Computed values

compound	system	method	remark	result
free pair of neutral zinc and krypton atoms	zero of energy at infinitely separated atoms, lowest electronic state obtained	scalar-relativistic Hartree-Fock	not checked against measurements	E_int at R = 3.25 Å 0.232 eV; E_int at R = 3.5 Å 0.130 eV
free pair of neutral scandium and gold atoms	zero of energy at infinitely separated atoms, lowest electronic state obtained	scalar-relativistic r²SCAN	not checked against measurements	E_int at R = 2.2 Å -2.709 eV